Simulation summary

Calculations on EuCu₂Sn₂ (space group C2/m) (in the CaCu₂Sn₂ lattice) with r²SCAN+SOC (remark: doubtful) yield a density of states N(E) averaged over approximately EF ± 0.2 eV of 1.066 states/eV per atom. With SG4, we obtain for VTa₂NbC₄ (space group Pmmm) a density of states N(E) averaged over approximately EF ± 0.2 eV of 0.404 states/eV per atom. With LAK, we obtain for MoNbAl6 (space group Cmmm) a density of states N(E) averaged over approximately EF ± 0.2 eV of 0.357 states/eV per atom. Calculations on CaTiPt2Sn (space group I-4m2) with LDA yield a density of states N(E) averaged over approximately EF ± 0.2 eV of 0.722 states/eV per atom.